Simulation summary

DFT (r2SCAN) gives an O atom (bonded to 2 In and 2 Zn; 2.95 Å from the defect) at an O vacancy (charge +2; the missing O was bonded to 2 In and 1 Zn; nearest metals Zn at 2.3 Å, In at 2.3 Å, In at 2.5 Å, Zn at 3.0 Å and Zn at 3.1 Å) in amorphous indium-zinc oxide (5:1 In:Zn) (remark: not checked against measurements; a learned potential made the glass; without the cell's charged background, about 0.2 eV higher per unit of positive charge; with the core hole its sign may differ) an initial-state O 1s binding-energy shift (relative to its element's mean in the defect-free film) of 0.04 eV and an initial-state O 1s binding-energy shift (relative to the same atom without the defect) of 0.17 eV.

optB88-vdW//rev-vdW-DF2 predicts that SiHCl3 adsorbed on Si-terminated PtSi(011) (b < a < c) precovered with 15.8 Si nm⁻² (in-plane cell area 1.58 nm²) (remark: the same calculation in rev-vdW-DF2 missed its lab check on clean surfaces; the search may have missed a lower arrangement of the layer) has an adsorption energy (negative if bound) of -0.54 eV and a change in adsorption energy from the clean surface (positive if weaker) of -0.04 eV.